Computed values

We ran r2SCAN on ZnSnP2O7 in #2 and found that its energy above hull is 53 meV/atom, its cohesive energy is 4.92 eV/atom, its density is 4.34 g/cm³ and its formation energy with spin-orbit coupling is -2.068 eV/atom.
When Na3B5O9·H2O in #29 is calculated with HSE06, the calculated least direct gap is 6.55 eV and the calculated band gap with spin-orbit coupling is 6.55 eV.